Au2PdF5 (C2/m) was studied in PBEsol+DMFT, where its largest lasting moment of a d shell in the paramagnet equals 1.735 μB and its largest instantaneous moment of a d shell equals 1.808 μB.